HSE06 hybrid DFT run on MgAl2SiN4 (space group I-42m) finished: computed band gap = 4.48 eV
r2SCAN+rVV10 run on AgAuSe4 (space group P21/m) finished: net moment = 0.00 μB/atom
r2SCAN+rVV10 run on InGaN2 (space group Pna21), (010) surface finished: surface energy = 1.90 J/m2
G0W0 with spin-orbit coupling run on tetragonal In2AlSb3 (space group I-4m2, tetragonal) finished: computed band gap = 0.75 eV